r2SCAN+rVV10 predicts that the etch step *Hf + *OH + HI(g) → *Hf-I + H2O(g) (HI turning OH into H2O) on hydroxylated m-HfO₂(1̄11) with 2.3 terminal OH and 2.3 μ-OH per nm² (periodic surface cell, 1.31 nm² in area) has a zero-point correction to the adsorption energy before reaction of 0.05 eV and a zero-point correction to the reaction energy (from the separated reactants to the separated products) of 0.06 eV. r2SCAN meta-GGA gives P solute atom at an Se lattice site, coherent TB on (111), in cubic zinc selenide (ZnSe) in F4̄3m, #216 (rotation twin, q = -1) a Bader charge of P (on the site nearest the fault plane) of -0.90 e, a distance from P to its nearest atom (on the site nearest the fault plane) of 2.285 Å, a Bader charge of P (far from the fault) of -0.90 e and a distance from P to its nearest atom (far from the fault) of 2.284 Å. HSE06 on r2SCAN geometries predicts that a Zn atom (bonded to 4 O; 3.31 Å from the defect) at interstitial H (charge -1; as H on metal; nearest metals Zn at 1.7 Å, Zn at 1.7 Å, Zn at 1.8 Å, In at 2.9 Å and Zn at 3.3 Å) in amorphous In-Ga-Zn oxide (In:Ga:Zn = 5:1:6) (remark: such values missed their lab check; a learned potential made the glass; usually not the lowest form at this charge; includes a lasting rearrangement of the glass) has a quadrupole coupling C_Q of ⁶⁷Zn of 18.7 MHz. ωB97M-V/C-PCM//B3LYP-D4 predicts that the aqueous cleavage of the Si-N bond of Si(OH)-NH at a corner of the cage Si4(NH)6, whose other corners bear H (a cluster model of silicon nitride) by HF2⁻ (3 further explicit waters, etchant at 1 mol/L, an alternative to the lowest path found, associative path) (remark: this method missed its lab check; ωB97M-V's Si-N barriers are far below those from measured etch rates) has a Gibbs energy barrier at 25 °C (largest rise from the reactants or any minimum reached first) of 55.2 kJ/mol. ωB97M-V//ωB97X-D3(BJ) gives an intermediate of the gas-phase reaction SiCl(CH3)3 + Si(NH2)4 → Si(CH3)3(NHSi(NH2)3) + HCl (singlet, whose only reacting bonds are the old H-N and the new Si-N; second reactant: a molecular model of an amino group; surface modeled: silicon nitride) (remark: not checked against measurements) an enthalpy at 298 K relative to the separated reactants of 9.2 kJ/mol. rev-vdW-DF2//r2SCAN+rVV10 gives MeSH adsorbed on Si0.5Ge0.5(100)-(2×1), with one H on each dimer atom (undissociated, 0.82 molecules/nm²) (remark: not checked against measurements; one random arrangement of the alloy) an adsorption energy (negative if bound) of -0.21 eV. r2SCAN+rVV10 gives the reaction PH3(g) → PH2* + H* (dissociative adsorption) at the two atoms of one dimer (bare Si and bare Si) on clean Si(001)-(2×1) under −3.0% biaxial strain (slab model with a 2.22 nm² lateral cell) a length of the new P-Si bond in the product of 2.27 Å and a length of the new H-Si bond in the product of 1.49 Å. DFT (PBEsol) predicts that Nd-substituted polar orthorhombic ZrO₂ with Nd on 6.25% of cation sites and 1.56% of the O sites vacant to compensate it ((001)-oriented film at +2% biaxial strain, single Zr₃₀Nd₂O₆₃ special quasirandom structure) (remark: not checked against measurements) has a lattice constant a of 5.385 Å, a lattice constant b of 5.175 Å and a lattice constant c of 5.048 Å. HSE06 hybrid DFT gives a stack of monoclinic HfO2(001) between TaN(001) electrodes (at interface 2) (remark: one small model of the interface; this method failed its lab check on electron barriers) a hole barrier from the Fermi level to the oxide's VBM of 4.97 eV. r2SCAN+rVV10 predicts that a Pca2_1 Hf₀.₅Zr₀.₅O₂ (111) slab in vacuum (5 cation layers) (polar axis c, Hf and Zr in alternate planes, at -1.5% biaxial strain, with 1 × (OH⁻ added on the positive face and H⁺ added on the negative face) per 44 Å² cell) (remark: not checked against measurements) has a mean bond length of O bound to 2 cations (at the polarization's negative face) of 1.99 Å, a mean Bader charge of O bound to 2 cations (at the polarization's negative face) of -1.27 e, a mean bond length of O bound to 3 cations (at the polarization's negative face) of 2.13 Å, a mean Bader charge of O bound to 3 cations (at the polarization's negative face) of -1.33 e, a mean bond length of O bound to 4 cations (at the polarization's negative face) of 2.17 Å and a mean Bader charge of O bound to 4 cations (at the polarization's negative face) of -1.33 e. r2SCAN with HSE06 band edges + a hydrogenic model with r2SCAN's band mass gives C_P in gallium phosphide (GaP) (remark: this method missed its lab check) a transition level above valence band (0/-1) of 0.06 eV and a transition level below conduction band (0/-1) of 2.20 eV. In experiments on GaP (F-43m), the defect level above the valence band is 54 meV (for C, acceptor, P site). In experiments on GaP (zincblende, F-43m), the defect level above the valence band is 0.0543 eV (for C, shallow acceptor, P site). rev-vdW-DF2 gives SiCl₃F on a tetragonal MoSi₂(110) surface terminated by both Mo and Si atoms a zero-point energy change on adsorption of -0.02 eV, a net Bader charge on the adsorbate of -0.91 e, a work function change on adsorption (one adsorbate per 1.25 nm²) of 0.63 eV and a highest harmonic wavenumber of the adsorbate of 830 cm-1. LAK on r2SCAN geometries predicts that an O atom (bonded to 1 In, 1 Ga and 1 Zn; 3.15 Å from the defect) at interstitial H (charge -1; as H on metal; nearest metals Zn at 1.7 Å, Ga at 1.8 Å, Ga at 3.0 Å, Zn at 3.3 Å and Ga at 3.3 Å) in amorphous InGaZnO₄ quenched at 3 K/ps (remark: such values missed their lab check; a learned potential made the glass; usually not the lowest form at this charge; includes a lasting rearrangement of the glass) has a quadrupole coupling C_Q of ¹⁷O of 4.80 MHz. RPBE//rev-vdW-DF2 gives the reaction Al(CH3CH(CH2)CH3)2(CH2CHCH2)* → Al(CH3CH(CH2)CH3)2* + CH2CHCH2* on Al/Ni-terminated NiAl(110) (remark: the reactant is unbound in this method, so this means little) an activation barrier from the adsorbed reactant of 0.14 eV. r2SCAN ΔSCF on HSE06 geometries predicts that a Si atom (bonded to 4 O at 1.56 to 1.82 Å; 2.8 Å from the defect's centre; 4.6 Å into the amorphous SiO2 from the interface) at an O vacancy (charge +2; 3.3 Å into the amorphous SiO2 from the interface) in a stack of orthorhombic Hf0.5Zr0.5O2(100) on amorphous SiO2 (remark: atoms' shifts narrowly missed their lab check; one small model of the interface; the alloy is an ordered stand-in; the frozen core made Si's shifts 12% too large in test molecules) has a core-level Si 2p binding-energy shift (relative to the same atom without the defect) of 2.10 eV. r2SCAN+rVV10 predicts that the reaction Ru(EtCp)(dmpd) → C14H19Ru* + H* (by C-H scission, on the surface's metal atoms; Ru(EtCp)(dmpd) = (2,4-dimethylpentadienyl)(ethylcyclopentadienyl)ruthenium) on clean TiN(100) (1.16 nm² of surface per supercell) (remark: this method missed its lab check on barriers; its electronic state is in doubt) has an activation barrier (from the adsorbed state) of 1.66 eV and a transition-state energy (relative to the separated reactants) of 0.48 eV. DFT (PBEsol) gives a single W adatom on monolayer 1T-HfS2 (remark: the same calculation in r2SCAN+rVV10 missed its lab check on metal adatoms) an adsorption energy from the free atom (negative if bound) of -5.680 eV. PBEsol + transition-state theory with r2SCAN vibrations gives Cu on Al's site paired with one Al vacancy in CuAl2 in I4/mcm (remark: the same calculation in r2SCAN missed its lab check on diffusion in compounds; a lower path may exist) a log10 of the defect's own diffusion coefficient in cm²/s at 300 °C (along c) of -7.5. HSE06 on r2SCAN geometries gives a Ga atom (bonded to 4 O at 1.84 to 1.90 Å) in amorphous In-Ga-Zn oxide (In:Ga:Zn = 1:4:1) (defect-free, quenched sample 1) (remark: such values missed their lab check; a learned potential made the glass; the sign means little, as η is near 1) a quadrupole coupling C_Q of ⁷¹Ga of -16.2 MHz. scalar-relativistic CCSD(T) predicts that a neutral Li atom interacting with a neutral As atom in vacuum (lowest state found, head-on (180° c.m. scattering), c.m. energies) (remark: not checked against measurements) has a distance of closest approach (at 1000 eV) of 0.2749 Å and a distance of closest approach (at 3000 eV) of 0.1635 Å. r2SCAN-D4//ωB97X-D3(BJ) gives the gas-phase electron-impact dissociative ionization e + MoOF₂ → MoOF⁺ + F + 2e (remark: not checked against measurements) a thermochemical threshold energy at 0 K of 14.22 eV. PBEsol on rescaled r2SCAN geometries predicts that a freestanding 0.19 nm thick membrane with (100) surface orientation, made of cubic Mo-Al compound Mo₃Al in Pm3̄n, #223 (1 atomic layer, both faces Al/Mo-terminated) (remark: functionals differ widely on its moments) has a density of states at the Fermi level of 1.69 states/(eV atom). PBE0-D3(BJ) on r2SCAN+rVV10 geometries predicts that the reaction Zr-O + NH3 → Zr-NH2 + H-O of one molecule with one Zr-O bond in glassy ZrO₂ (single 2.03 Å bond picked for low TS energy, attacked Zr 7-fold coordinated by O, leaving O 3-fold coordinated by Zr with its other bonds at 106° and 110° to this one) (remark: the same calculation in r2SCAN+rVV10 missed its lab check on reaction energies; a learned potential made the glass; other bonds change too; the search is unsure in glasses with a metal; the attacked bond doesn't fully break) has a reaction energy (from the free gas and the empty glass, negative if favourable) of -0.19 eV. r2SCAN-D4/SMD//B3LYP-D4 with no outer waters gives the aqueous conversion of [LaF(H2O)8]²⁺ (capped square antiprismatic, singlet) to [LaF(H2O)6]²⁺ (capped trigonal prismatic, singlet) (stoichiometry completed with H₂O(l)) (remark: not checked against measurements) a standard Gibbs energy change at 25 °C of 0.9 kJ/mol.